First-principles data

We ran rev-vdW-DF2//r²SCAN+rVV10 on the reaction GeH3SiH3(g) → GeH3* + SiH3* (dissociative adsorption; GeH3 goes to the Si adatom and SiH3 to the Si rest atom) at an adatom and the nearest rest atom (bare Si and bare Si) on clean Si(111)-2×2 with adatoms (1.54 nm² cell) (remark: not checked against measurements) and found that its adsorption energy before reaction (negative if bound) is -0.40 eV and its reaction energy from separated reactants to product is -1.98 eV.

When the 12 O atoms (those within 4 Å of the defect) at an O vacancy (charge 0; the missing O was bonded to 2 Ga and 1 Zn; nearest metals Zn at 1.5 Å, Ga at 1.8 Å, Ga at 2.1 Å, Zn at 3.1 Å and Zn at 3.3 Å) in amorphous In-Ga-Zn-O (In:Ga:Zn = 1:1:2) is calculated with r2SCAN meta-GGA (remark: not checked against measurements; a learned potential made the glass; includes a lasting rearrangement of the glass), the site-averaged initial-state O 1s CLBE shift relative to the same sites without the defect is -0.14 eV.

We ran rev-vdW-DF2//r²SCAN+rVV10 on the reaction GeH3CH3(g) → GeH2CH3* + H* (dissociative adsorption; GeH2CH3 goes to the Ge rest atom and H to the Ge adatom) at an adatom and the nearest rest atom (bare Ge and bare Ge) on clean adatom-covered Ge(111)-(2×2) surface (1.66 nm² supercell) (remark: r2SCAN+rVV10 missed its lab check on barriers; a lower path may exist) and found that its surface reaction barrier from the adsorbed reactant, E_act is 0.84 eV, its transition state energy with respect to the isolated reactants is 0.55 eV, its energy barrier of the reverse step is 1.32 eV and its ΔE‡_overall, largest rise from any state to a subsequent one is 0.84 eV.

We ran rev-vdW-DF2 on an ordered monolayer of the thiol C18H38S (R-SH → RS* + ½ H2, R = octadecyl) on bare CoSi2(111), ending in a Si-Co-Si trilayer (3.28 molecules per square nanometre, with 2 in the computational cell) (remark: this kind of calculation missed its lab check; such tilts were far too large) and found that its mean θ_tilt (tail axis to surface normal) is 55 °.